Calculated properties

With r²SCAN ΔSCF on r²SCAN+rVV10 geometries, we obtain for a Cl atom (in a molecule with no bond to the surface; bonded to 3 F) of intact adsorbed ClF3 on amorphous SiO2 with 4.1 OH per nm² (coverage 0.69 per nm²) (remark: not checked against measurements; one small patch, and a learned potential made the glass; the surface is metastable, as it has a lower form; less sure, as electrons probably drifted into a level that the hole pulls down; a charge-transfer final state, so the main line may lie higher) a Cl 2p3/2 chemical shift referenced to the chlorine atom bonded to 3 F in the free ClF₃ molecule of -1.56 eV and a Cl 2p3/2 BE shift due to final-state effects, referenced to Cl with 3 bonded F neighbors in ClF₃ vapor of -1.58 eV.
With r²SCAN ΔSCF on r²SCAN+rVV10 geometries, we obtain for a Cl atom (bonded to Si of the surface) of reacted SiH2Cl2 (split into ClH2Si (on Si) and Cl (on Si)) on bare Si(100), with buckled dimers (p(2×2)) (coverage 0.85 per nm²) (remark: not checked against measurements; other products may be lower) a chemical shift ΔEb of the chlorine 2p3/2 binding energy relative to chlorine bonded to silicon in SiH₂Cl₂ vapour of -2.39 eV, a Cl 2p3/2 initial-state shift vs. Si-bound Cl in SiH₂Cl₂(g) of -0.10 eV and a Cl 2p3/2 final-state shift (screening part only) vs. Si-bonded Cl in SiH₂Cl₂(g) of -2.29 eV.
Calculations on a Cl atom (in Cl2Hf; bonded to Hf, and to Hf of the surface) of the adsorbed product of the step O-H* + O-HfCl3* → (O)2HfCl2* + HCl (earlier: HfCl4 binds at O-H and loses Cl as HCl) on hydroxylated (1̄11) surface of monoclinic HfO₂ with 2.3 terminal and 2.3 bridging OH groups per nm² (coverage 0.76 per nm²) with HSE06 ΔSCF on r²SCAN+rVV10 geometries (remark: not checked against measurements; the product may have lower forms) yield a chemical shift ΔEb of the chlorine 2p3/2 binding energy relative to chlorine bonded to hafnium in HfCl₄ vapour of -1.47 eV.
Calculations on a Cl atom (in Cl3Si; bonded to Si; one of 2 alike) of reacted SiCl4 (split into Cl3Si (on Ir and O) and Cl (on Ir)) on Ir(111), with a quarter layer of O in fcc hollows (2×2) (coverage 0.98 per nm²) with RPBE ΔSCF on r²SCAN+rVV10 geometries (remark: not checked against measurements; other products may be lower) yield a chemical shift of the chlorine 2p3/2 binding energy relative to chlorine bonded to silicon in SiCl₄ vapour, corrected by adding the work function of the adsorbate-free surface of -1.73 eV.
With r²SCAN ΔSCF on r²SCAN+rVV10 geometries, we obtain for a Cl atom (in BCl2; bonded to B, and to Ru of the surface; one of 2 alike) of reacted BCl3 (split into BCl2 (on Ru) and Cl (on Ru)) on bare Ru(0001) slab (coverage 0.99 per nm²) (remark: not checked against measurements; other products may be lower) a chemical shift of the chlorine 2p3/2 binding energy relative to chlorine bonded to boron in BCl₃ vapour, corrected by adding the work function of the adsorbate-free surface of -2.71 eV, an initial-state part of BE(Cl 2p3/2) + Φ(adsorbate-free surface) − BE(2p3/2 of B-bonded Cl in BCl₃ gas) of 0.51 eV and a final-state term of ΔBE(Cl 2p3/2) vs. Cl bonded to B in gas-phase BCl₃, after adding the work function Φ of the adsorbate-free surface of -3.22 eV.
With PBEsol ΔSCF on r²SCAN+rVV10 geometries, we obtain for a Cl atom (bonded to Hf, and to Al of the surface; one of 2 alike) of intact adsorbed HfCl4 on F-covered AlN(0001) (3 F per 4 topmost Al) (coverage 1.00 per nm²) (remark: not checked against measurements; the slab has an unscreened polarization field; a bond of the surface opens) a chemical shift ΔEb of the chlorine 2p3/2 binding energy relative to chlorine bonded to hafnium in HfCl₄ vapour of -0.52 eV.
With HSE06 ΔSCF on r²SCAN+rVV10 geometries, we obtain for a Cl atom (in Cl3Hf; bonded to Hf) of the adsorbed product of the step O-H* + HfCl4 → O-HfCl3* + HCl on α-Al₂O₃ with a hydroxylated (11̄02) facet carrying terminal OH at 4.1 nm⁻² and bridged OH at 4.1 nm⁻² (coverage 0.82 per nm²) (remark: not checked against measurements; the product may have lower forms) a chemical shift ΔEb of the chlorine 2p3/2 binding energy relative to chlorine bonded to hafnium in HfCl₄ vapour of -2.36 eV.
Calculations on a Cl atom (bonded to 3 Rh of the surface) of the adsorbed product of the step TiCl4 → TiCl3* + Cl* on bare Rh(111) slab (coverage 1.01 per nm²) with RPBE ΔSCF on r²SCAN+rVV10 geometries (remark: not checked against measurements; the product may have lower forms) yield a chemical shift of the chlorine 2p3/2 binding energy relative to chlorine bonded to titanium in TiCl₄ vapour, corrected by adding the work function of the adsorbate-free surface of -2.33 eV.